Simulation summary

Crystal & Symmetry & Functional & Remark & net magnetization [μ_B/atom] \\
\hline
aluminum niobate & P2/c & HSE06 hybrid DFT & - & 0.00 \\
RbBaTaS4 & Pnma & r²SCAN+rVV10 & - & 0.00 \\
Cu2Ga7Y3 & Cmmm & r2SCAN meta-GGA & - & 0.00 \\
Bi24O41V2 & P222 & r2SCAN meta-GGA & - & 0.00 \\
ordered Sn0.75Ge0.25O2 & P3_221 & HSE06 hybrid DFT & - & 0.00 \\
Au3Ga2Pt & P4/mmm & r2SCAN meta-GGA & - & 0.00 \\
AuLi4Mg & P6/mmm & r2SCAN meta-GGA & - & 0.00 \\
CNbV & P3m1 & r2SCAN meta-GGA & - & 0.00 \\
In3Sb3Tm10 & P-62m & r²SCAN+rVV10 & 4f moments left out; the magnetic order is undecided & 0.06 \\
Ag2PbS3 & P2_1/c & r2SCAN meta-GGA & - & 0.00 \\
La3O6Sc & R-3 & r²SCAN+rVV10 & - & 0.00 \\
BaCu2SnSe4 & Ama2 & r2SCAN meta-GGA & - & 0.00 \\
Ge2Zn2Zr & Cmcm & r²SCAN+rVV10 & - & 0.00 \\
LiSr3Tl & Cmcm & DFT (PBEsol) & - & 0.00 \\
Hf3Si2 & P4/mbm & optB86b-vdW & - & 0.00 \\
SrO2 & Immm & r2SCAN meta-GGA & - & 0.00 \\
CaZn11 & I4_1/amd & r2SCAN meta-GGA & - & 0.00 \\
As2Ga4GeTe & I-42m & HSE06+D3 & - & 0.00 \\
scheelite-type barium molybdate & I4_1/a & B3LYP & - & 0.00 \\
Ga4O9V2 & C2/m & r2SCAN meta-GGA & - & 0.00 \\
Pt3Si2 & I4/mmm & r2SCAN meta-GGA & - & 0.00 \\
IrZn & P-6m2 & r2SCAN meta-GGA & - & 0.00 \\
PdGeTe4 & P-3m1 & rev-vdW-DF2 & - & 0.00 \\
FeZn7 & Fm-3m & r2SCAN meta-GGA & - & 0.31 \\